First-principles data

crystal & case & functional & remark & single-point removal energy of neutral HfF4 with no geometry optimization [eV] \\
\hline
amorphous HfO2 with 6.7 OH per 100 Å², then with 6.7 OH per 100 Å² replaced by F & recoil ejection of HfF4 from the surface, collective kick of the HfF4 unit (shared ligands in) along the surface normal, outward, 2 Hf–O and 3 F–Hf bonds to the surface, Hf at −1.90 Å relative to the highest atom, 1.19 nm² cell, 0 K & DFT-r2SCAN & not checked against measurements; a learned potential made the glass & 12.96 \\